Calculated properties

When Li2CrCl6 in P-31m is calculated with r2SCAN+rVV10, the mass density is 2.69 g/cm^3, the E_compound − E_competing phases is 108 meV/atom, the cohesive energy of the solid is 3.22 eV per atom and the DOS at EF is 0.42 per eV per atom.
When niningerite (MgS) is calculated with r2SCAN+rVV10, the mass density is 2.68 g/cm^3, the E_compound − E_competing phases is -846 meV/atom and the cohesive energy of the solid is 4.15 eV per atom. Measurements on it find a density of 2.68 g/cm³ (cubic, theoretical density) and a cohesive energy of 739 kJ/mol (heats of formation).